Calculated properties

Q: What does HSE06 give for Sr2TaAs3O12 (P-31m)?
A: The volume per atom is 12.9 Å3/atom.

Task: estimate the r2SCAN+U result for SrV6O15 (P1).
Answer: volume per atom 12.2 Å3/atom

Q: What does r2SCAN give for a neutral N vacancy defect (Vac_N) in SrHfAsN (P4/nmm)?
A: The vacancy-induced change in total magnetic moment is 0.00 μB.

Task: estimate the r2SCAN+rVV10 result for ZnAl2GeSb4 (P-42m).
Answer: calculated density 4.92 g/cm³, ΔE vs. competing phases 29 meV atom⁻¹, cohesive energy (E_coh) 3.16 eV atom⁻¹ and electronic density of states at the Fermi level N(E_F) 0.04 per eV per atom